At the HSE06 on r²SCAN geometries level, a Zn atom (bonded to 4 O; 3.46 Å from the defect) at an O vacancy holding two H (charge 0; as two H on metals; the missing O was bonded to 1 In and 3 Zn; nearest metals In at 2.0 Å, Zn at 2.1 Å, Zn at 2.1 Å, Zn at 2.3 Å and In at 3.3 Å) in indium zinc oxide (amorphous, 1 In per 3 Zn) (remark: such values missed their lab check; a learned potential made the glass) shows a ⁶⁷Zn quadrupolar coupling constant C_Q of 14.5 MHz. According to LAK on r²SCAN geometries, a Zn atom (neighbours O at 1.94, 1.95 and 1.99 Å; H at 1.70 Å; nearest metal In at 3.04 Å; 1.7 Å from the defect) at an O vacancy holding one H (charge -1; as H on metal; the missing O was bonded to 2 In and 2 Zn; nearest metals Zn at 1.8 Å, Zn at 1.9 Å, In at 2.1 Å, In at 2.6 Å and Zn at 3.7 Å) in amorphous phase of In-Ga-Zn-O with 3:1:1 cation stoichiometry (remark: such values missed their lab check; a learned potential made the glass; it may ionize in a larger cell; metals trap two of the electrons, and in HSE06 such forms are almost never as stable as charge +1) has a ⁶⁷Zn quadrupolar coupling constant C_Q of 6.1 MHz and an EFG tensor asymmetry of 0.62.